Crystal & Symmetry & Case & Theory & Remark & Result \\
\hline
monoclinic HfO$_{2}$ & - & defect pair of W replacing Hf and an O vacancy defect, charge 0, spin 1, on the O site with 4 Hf at a mean 2.20 Å, about C1 symmetry, nucleus: Hf with 6 O at 2.02 to 2.24 Å, 3.36 Å from the atom with the most spin & DD-PBE0 on HSE06 geometries & - & net spin on the atom (in its Voronoi cell) -0.010 electrons \\
4H-SiC & P63mc & Be on Si's site next to Cl on C's site, 4H polytype, charge 0, spin 1/2, on the hexagonal site of C and the quasi-cubic site of Si, about C1 symmetry, nucleus: C with 4 Si at 1.88 to 1.90 Å, 4.4 Å from the atom with the most spin & DD-PBE0 on HSE06 geometries & - & isotropic ¹³C hyperfine coupling a 24.8 MHz; axial ¹³C hyperfine coupling b (A∥ = a + 2b) 1.52 MHz; net spin on the atom (in its Voronoi cell) 0.016 electrons \\
reaction Cu(iPr-amd)* + H* → Cu* + HiPr-amd* on Al/Cu-terminated θ-CuAl2(101) & - & HiPr-amd: N,N'-diisopropylacetamidine, iPr-amd: N,N'-diisopropylacetamidinate & rev-vdW-DF2 & this method missed its lab check & activation barrier from the separately adsorbed reactants 1.39 eV \\
tetragonal HfSiO$_{4}$ & No. 141 & defect pair of Al replacing Si and an interstitial H atom, most stable geometry for each charge state & HSEsol & the pair may not be bound; not checked against measurements & transition level above valence band (0/-2) 5.37 eV; pressure coefficient of the transition level's height above the valence band (0/-2) 10 meV/GPa; pressure coefficient of the transition level's depth below the conduction band (0/-2) 12 meV/GPa \\
Ir & Fm-3m & (13 11 -1) surface, unreconstructed, vicinal to (110) & LDA on rescaled PBEsol geometries & not checked against measurements & work function 5.3 eV \\
H$_{2}$ on C-type (bixbyite) In$_{2}$O$_{3}$(111) after fluorination to 3.4 bridging F per square nanometre & - & non-dissociative adsorption, θ = 0.56 nm⁻² & HSE06-D3//r2SCAN+rVV10 & not checked against measurements & adsorption energy (negative if bound) -0.16 eV \\
reaction Si3H8* → SiH3SiH2SiH2* + H* on Si-terminated CoSi2(111) precovered with 2.7 Me-amd per nm² & - & 1.49 nm² cell, Me-amd: N,N'-dimethylacetamidinate & r2SCAN+rVV10//rev-vdW-DF2 & the same calculation in rev-vdW-DF2 missed its lab check on clean surfaces' barriers; the layer has a lower arrangement that the search missed; the clean surface's cell may differ in width; the clean surface's value is doubtful & energy of the transition state less that on the clean surface, both relative to the gas 0.41 eV \\
reaction SiHCl$_{3}$* → SiHCl$_{2}$* + Cl* on Si-terminated Mo$_{3}$Si(110) precovered with 3.7 N(CH$_{3}$)$_{2}$ per nm² & - & periodic surface cell of 1.35 square nanometres & RPBE//rev-vdW-DF2 & the barrier may be too high, as the path starts above the reactants' lowest state; the search may have missed a lower arrangement of the layer; a lower path may have been missed; DFT didn't follow the whole path; the reactant is unbound in this method, so this means little & activation barrier from the adsorbed reactant 2.20 eV \\